First-principles data

Crystal; Symmetry; System; Functional; Result
Pt5Sr; P6/mmm, hexagonal; -2.4% biaxial strain parallel to (10-10); DFT-HSE06; calculated bandgap energy 0.00 eV
Sn3Co6TiZr2; Immm, orthorhombic; -; BEEF-vdW; heat of formation -0.38 eV per atom